DFT results

Task: estimate the GGA-PBEsol result for cubic Laves phase HoPt2.
Answer: density of states within about 0.4 eV of the Fermi level 2.112 states/eV per atom, spin polarisation near the Fermi level -71.65 % and largest spin moment on one atom 3.562 μB

Q: What does SOGGA give for CuSbF6 (P-31c)?
A: The density of states within about 0.4 eV of the Fermi level is 0.593 states/eV per atom.

Q: What does r²SCAN+SOC give for Ba2Al3 (P-1)?
A: The density of states within about 0.4 eV of the Fermi level is 0.551 states/eV per atom.

Q: What does HSE give for a vanadium substitutional on titanium in Ti2Rh (I4/mmm) (substituted fraction x = 1/18)?
A: The density of states within about 0.4 eV of the Fermi level is 0.341 states/eV per atom.